With LAK ΔSCF on r²SCAN geometries, we obtain for an In atom (with a share of the trapped electrons; neighbours O at 2.16, 2.22, 2.24, 2.27 and 2.36 Å; nearest metal Ga at 2.76 Å; 4.39 Å from the defect) at interstitial H (charge -1; as a hydroxyl; nearest metals Zn at 2.3 Å, Zn at 2.5 Å, In at 2.6 Å, In at 2.6 Å and Ga at 3.0 Å) in a-InGaZnO4 cooled at a rate of 3 × 10¹² K/s (remark: not checked against measurements; a learned potential made the glass; it may ionize in a larger cell; metals trap two of the electrons, and in HSE06 such forms are almost never as stable as charge +1; without the cell's charged background, about 0.2 eV higher per unit of positive charge) a XPS chemical shift ΔE_b of the In 3d level relative to its mean in the defect-free film of -1.07 eV.